Y4AsP2Sb (space group Cmmm) by r2SCAN meta-GGA -> mean interatomic distance between phosphorus and its 6 nearest neighbouring atoms 2.929 angstrom
La8As2PNS3 (space group C2/m) by r2SCAN meta-GGA -> mean interatomic distance between phosphorus and its 6 nearest neighbouring atoms 2.958 angstrom, mean interatomic distance between arsenic and its 6 nearest neighbouring atoms 2.997 angstrom